Computed values

Q: What does r²SCAN+rVV10 give for Mg/Mo co-substituted Pca2₁ HfO2 (Mg on 3.12% of cation sites, Mo on 3.12% of cation sites) (zero stress, one Hf30MgMoO64 special quasirandom structure (SQS)) (remark: not checked against measurements)?
A: The tr(ε_∞)/3 is 4.85.

Q: What does HSE06 give for polar orthorhombic (Pca21) Hf0.5Zr0.5O2 with Ca on 6.25% of the cation sites and Ta on 12.5% of the cation sites (stress-free, one quasi-random Hf13Zr13Ta4Ca2O64 cell) (remark: not checked against measurements)?
A: The tr(ε_∞)/3 is 4.56.

Q: What does r2SCAN give for polar orthorhombic (Pca21) HfO2 with La on 12.5% of the cation sites, Si on 6.25% of the cation sites and compensating vacancies on 3.12% of the O sites (stress-free, one quasi-random Hf26La4Si2O62 cell) (remark: not checked against measurements)?
A: The tr(ε_∞)/3 is 4.53.

Task: estimate the PBEsol result for monoclinic (P21/c) HfO2 with Ca on 3.12% of the cation sites and W on 3.12% of the cation sites (stress-free, one quasi-random Hf30CaWO64 cell) (remark: not checked against measurements).
Answer: tr(ε_∞)/3 5.02